First-principles data

bare C54-TiSi2(001), surface Ti atom (bonded to H and 8 Si; level with the adsorbate-free surface's top heavy atom) beside reacted Ta(NtBu)(NEt2)3 (split into C12H29N3Ta (on Si and Ti) and C4H10N (on Si and Ti)), coverage 0.64 per nm² by r2SCAN ΔSCF on r2SCAN+rVV10 geometries (remark: its lab check passed, but had no case like this; the thin slab distorts; the surface is metastable, as it has a lower form; other products may be lower) → core-level Ti 2p3/2 binding-energy shift (relative to the substrate's own line) 0.45 eV, initial-state part of the Ti 2p3/2 shift (relative to the substrate's own line) 0.78 eV, final-state (screening) part of the Ti 2p3/2 shift (relative to the substrate's own line) -0.33 eV
Ni3Sn [P63/mmc] by r²SCAN (remark: not checked against measurements) → product ρλ of resistivity and mean free path (constant mean free path, along a) 19.5 ×10⁻¹⁶ Ω m², product ρλ of resistivity and mean free path (constant mean free path, along c) 7.46 ×10⁻¹⁶ Ω m², product ρλ of resistivity and mean free path (constant mean free path, averaged over directions) 12.7 ×10⁻¹⁶ Ω m²
Ag5 on S-deficient monolayer MoS2 (freestanding, one S vacancy per 16 top S sites), most stable configuration found, no reaction with the surface by GGA-PBEsol (remark: the same calculation in r2SCAN+rVV10 missed its lab check) → energy per atom relative to the bulk metal 1.01 eV, binding energy per atom against free atoms (positive if bound) 2.08 eV
indium nitride (InN) [P6_3mc, hexagonal], Sn substituting for In at the I1 intrinsic stacking fault on (0001), net charge +1 e by r²SCAN (remark: not checked against measurements) → segregation energy (on the site nearest the fault plane, negative if bound, from the side of the polar fault on which the guest's energy is lower) 0.022 eV, segregation energy (on the lowest site near the fault, negative if bound, from the side of the polar fault on which the guest's energy is lower) -0.001 eV
gas-phase dissociative electron attachment e⁻ + Ni(C2Me2)(CO)2 → Ni(C2Me2)(CO)⁻ + CO, C2Me2: 2-butyne by B2GP-PLYP-D3(BJ)//ωB97X-D3(BJ) (remark: not checked against measurements; the double hybrid and the other functionals disagree; spin-contaminated) → thermochemical threshold energy at 0 K 2.31 eV
3C-silicon carbide, Se-for-C substitution (Se_{C}), net charge +2 per defect, number density 1 x 10^20/cm^3, scattering by free charge carriers excluded by PBEsol (partly with r2SCAN force constants) + T-matrix and Boltzmann transport (remark: the same calculation in r2SCAN missed its lab check on dopants that give free carriers; may not be converged in the phonon mesh) → lattice thermal conductivity at 300 K (with only the defect's mass change) 212 W/(m K)
reaction SiCl2I2* → SiCl2I* + I* on Si-terminated ZrSi2(021) (axes c < a < b) by r2SCAN+rVV10//rev-vdW-DF2 (remark: the same calculation in rev-vdW-DF2 missed its lab check; the saddle is mainly another motion than the bond's breaking; the top lies below the separated reactants or products) → activation barrier from the adsorbed reactant -0.04 eV, energy of the transition state relative to the gas-phase reactant -0.66 eV
single Ag atom on free-standing monolayer 1H-WSe2 with a V_WSe6 vacancy complex (one W and its six Se neighbours missing), adsorption geometry, 74-atom sheet under periodic boundary conditions by r2SCAN+rVV10 → highest filled level relative to the vacuum (on the atom's side) -5.30 eV, lowest empty level relative to the vacuum (on the atom's side) -4.94 eV
β-Si3N4(0001) with 6.0 Cl and 6.0 NH per nm², recoil ejection of NH from the surface, outward momentum normal to the surface imparted to the entire NH moiety, attached via 2 N–Si bonds with its N lying 1.88 Å beneath the topmost atom, 1.50 nm² simulation cell, 0 K by PBEsol on r2SCAN geometries (remark: not checked against measurements) → frozen-atom removal energy (to take neutral NH far away with every atom frozen) 7.67 eV
monoclinic gallium oxide, Fe-for-Ga substitution (Fe_{Ga}), Ga site, CN = 6 (O), d_avg = 2.00 Å, M = 5 μB (q = 0), 4 μB (q = -1) by HISS (remark: the host also self-traps holes; this level is far from its measurements; such values missed their lab check) → emission width at 0 K (hole capture at charge -1) 0.60 eV
isolated Zn⁰–Bi⁰ atom pair, lowest state found, E(AB) − E(A) − E(B) by scalar-relativistic PBE0 (remark: not checked against measurements) → interaction energy (0.8 Å apart) 545.9 eV, interaction energy (0.9 Å apart) 337.4 eV, interaction energy (1 Å apart) 210.3 eV
gas-phase ion-pair formation e⁻ + CuCl(SMe2) → Cu(SMe2)⁺ + Cl⁻ + e⁻ by r2SCAN-D4//ωB97X-D3(BJ) (remark: not checked against measurements) → thermochemical threshold energy at 0 K 7.31 eV
bare TiN(100), reaction [C4H9S]* + Mo(cht)(CO)3 → [C4H9S]Mo(cht)(CO)2* + CO (Mo(cht)(CO)3 = tricarbonyl(cycloheptatriene)molybdenum) at a full inhibitor layer of butanethiol (bound by BuSH → C4H9S* + ½ H2; 5.6 per nm²), 1.78 nm² cell by optB88-vdW//r2SCAN+rVV10 (remark: not checked against measurements; from a constrained structure, not a true saddle; its electronic state is in doubt; the reference layer relaxed to a lower form) → activation barrier (from the adsorbed state) 5.46 eV
conversion of surface-bound NH3 to surface-bound NH2 and one H adatom on Ru(0001) with acac preadsorbed at an areal density of 1.9 nm⁻², 1.59 nm² cell, acac: acetylacetonate by r2SCAN+rVV10//rev-vdW-DF2 (remark: the same calculation in rev-vdW-DF2 missed its lab check on clean surfaces' barriers; the barrier may be too high, as the path starts above the reactants' lowest state; the clean surface's cell may differ in width) → energy of the transition state less that on the clean surface, both relative to the gas 0.18 eV
superlattice built from repeated rutile TiO2/SnO2 (001) bilayers, 7 and 1 cation planes in turn, stress-free, space group Pmna, the ideal rutile cell's axes a ≤ b by PBEsol on r2SCAN+rVV10 geometries (remark: not checked against measurements) → mean Born effective charge of Ti along a 6.09 e, mean Born effective charge of Ti along b 6.09 e, mean Born effective charge of Ti along c 7.26 e, mean Born effective charge of Sn along a 4.64 e, mean Born effective charge of Sn along b 4.64 e, mean Born effective charge of Sn along c 5.70 e
gas-phase reaction SiF3(OEt) → SiF3 + OEt by ωB97M(2)//PBE0-D3(BJ) (remark: not checked against measurements) → bond dissociation enthalpy at 298 K 524.9 kJ/mol
monoclinic P21/c ZrO2 with 6.25% cation-site Lu doping and 1.56% of O sites vacant for charge compensation, polar-phase (001) in-plane lattice, ε∥ = +2%, this phase in its lowest-energy epitaxial orientation, single quasirandom Zr30Lu2O63 supercell by GGA-PBEsol (remark: not checked against measurements) → shortest edge of the pseudocubic cell 5.161 Å, middle edge of the pseudocubic cell 5.162 Å, longest edge of the pseudocubic cell 5.366 Å
amorphous Ta2O5 surface with an OH density of 4.7 nm⁻², reaction O-H* + SiMe3(NMe2) → O-SiMe3* + HNMe2 (SiMe3(NMe2) = (dimethylamino)trimethylsilane), simulation cell cross-section 1.27 nm² by HSE06-D3(BJ)//r2SCAN+rVV10 (remark: r2SCAN+rVV10 missed its lab check on barriers; a lower path may exist; one patch of a glass that a learned potential made; the slab has a lower form) → activation barrier (from the adsorbed state) 0.60 eV, transition-state energy (relative to the separated reactants) -0.84 eV
Zr3Al [Pm-3m, cubic], Al interstitial (Al_{i}) by r²SCAN (remark: not checked against measurements) → effective formation energy (stoichiometric crystal at 300 °C) 3.84 eV
Cl_O in a-InGaZnO4 (cooling rate 270 K/ps), site: O, original bond lengths: O–Ga 1.90 and 2.04 Å, O–In 2.12 and 2.30 Å by HSE (remark: a learned potential made the glass; not checked against measurements; one site in one model; includes a lasting rearrangement of the glass) → transition level below conduction band (+1/-1) -0.76 eV
single Rh adatom on Si(100)-(2×1), with one NH2 and one H on each dimer, and every NH2 on the same side of the row, not restricted to non-reactive adsorption by r2SCAN+rVV10 (remark: this method missed its lab check; may include a change of the surface itself; an atom lies within the surface; it reacts with the surface, and a lower structure may well be missing) → binding energy against the free atom (positive if bound) 4.89 eV
iridium monosilicide (IrSi) [Pnma, orthorhombic], random vacancies on the Si sublattice, 6.0 defects per 100 lattice sites, i.e. 12% of the Si sublattice by GGA-PBEsol (remark: a cell changed shape, which a film might not allow) → typical distance from Si to the nearest Si 2.65 Å, typical distance from Si to the nearest Ir 2.39 Å, typical distance from Ir to the nearest Ir 2.86 Å
Ni2Al3 [P-3m1], Al on Ni's site paired with one Ni vacancy by RPBE + transition-state theory with r2SCAN vibrations (remark: the same calculation in r2SCAN missed its lab check on diffusion in compounds; a lower path may exist) → log10 of the defect's own diffusion coefficient in cm²/s at 300 °C (along c) -22.4
O vacancy at the 180° domain wall on (100) in polar orthorhombic (Pca2₁) ZrO2, with the tetragonal pattern reversed and the polar layers in register, charge +2, defect at (0.25, 0.75, 0.25) of the non-polar parent's cell, 3-fold O site, one defect per 51 Å² of wall by PBEsol on r2SCAN+rVV10 geometries (remark: not checked against measurements; the wall slides freely from some places; the wall is held partway through a step, so it depends on the defects' spacing; uncorrected for its images' field, which can attract the wall) → binding energy to the wall (positive if they attract) 1.001 eV